Simulation summary

HfO8SiSnTi in I-4m2, at 16 GPa | HSE06 | computed VBM–CBM gap 4.61 eV
ordered GaP0.5As0.5 in Ima2 | PBEsol | computed VBM–CBM gap 1.00 eV [measured: GaP0.5As0.5 (alloy, F-43m): band gap = 2.05 eV]
MoS2, 2D form | HSE06@PBE | computed VBM–CBM gap 2.33 eV
GaLaNi2Si in I4mm | PBE | computed VBM–CBM gap 0.00 eV